Calculated properties

Formula & Symmetry & System & Theory & Remark & Result \\
\hline
Si$_2$N$_2$O (disilicon dinitride oxide) & Cmc2$_1$ & boron–nitrogen complex ($\mathrm{B_{Si}}$–$\mathrm{N_{O}}$), charge -1, spin 1/2, about C1 symmetry & r2SCAN on HSE06 geometries & - & total spin-up minus spin-down population of the B atoms -0.01 electrons; total spin-up minus spin-down population of the N atoms 0.98 electrons; total spin-up minus spin-down population of the O atoms 0.01 electrons; total spin-up minus spin-down population of the Si atoms 0.02 electrons \\
4H-carborundum & - & boron–fluorine complex ($\mathrm{B_{C}}$–$\mathrm{F_{i}}$), 4H polytype, charge -1, spin 1/2, on the quasi-cubic site of C, about Cs symmetry & HSE & this charge is never the stable one & total spin-up minus spin-down population of the B atoms 0.41 electrons; total spin-up minus spin-down population of the C atoms 0.22 electrons; total spin-up minus spin-down population of the F atoms 0.11 electrons; total spin-up minus spin-down population of the Si atoms 0.26 electrons \\
wurtzite gallium mononitride & P6$_3$mc & boron–fluorine complex ($\mathrm{B_{Ga}}$–$\mathrm{F_{N}}$), charge +1, spin 1/2, about C1 symmetry & HSE & this charge is never the stable one & total spin-up minus spin-down population of the B atoms 0.00 electrons; total spin-up minus spin-down population of the F atoms 0.13 electrons; total spin-up minus spin-down population of the Ga atoms 0.52 electrons; total spin-up minus spin-down population of the N atoms 0.35 electrons \\
h-BN & P63/mmc & C on B's site next to C on B's site, at the measured lattice, charge +1, spin 1/2, about C2v symmetry & DD-PBE0 on HSE06 geometries & - & total spin-up minus spin-down population of the B atoms 0.18 electrons; total spin-up minus spin-down population of the C atoms 0.66 electrons; total spin-up minus spin-down population of the N atoms 0.17 electrons \\
MgO (magnesium monoxide) & Fm$\bar{3}$m & boron–titanium complex ($\mathrm{B_{Mg}}$–$\mathrm{Ti_{Mg}}$), charge -1, spin 1, about Cs symmetry & DD-PBE0 on HSE06 geometries & - & total spin-up minus spin-down population of the B atoms 0.36 electrons; total spin-up minus spin-down population of the Mg atoms 0.04 electrons; total spin-up minus spin-down population of the O atoms 0.27 electrons; total spin-up minus spin-down population of the Ti atoms 1.33 electrons \\